DFT results

monoclinic Li$_2$BaSi$_2$O$_6$ (P2$_1$); r²SCAN; calculated band gap 5.22 eV
tetragonal CrOF$_2$ (I4$_1$/amd); r2SCAN+U; calculated band gap 0.00 eV
monoclinic CrCl$_2$ (P2$_1$/c); r2SCAN+U; calculated band gap 1.73 eV
Pb2FeWO6 (Fm-3m); r²SCAN; calculated band gap 0.00 eV
cubic ScPtAuIn (F$\bar{4}$3m); GGA-PBE; calculated band gap 0.00 eV
triclinic SrGa$_2$GeSe$_6$ (P1); HSEsol; calculated band gap 2.83 eV
hexagonal HfBe$_3$B$_2$ (P6/mmm); GGA-PBE; calculated band gap 0.00 eV
Na2AgFeCl6 (P21/c); r2SCAN+U+rVV10; calculated band gap 1.36 eV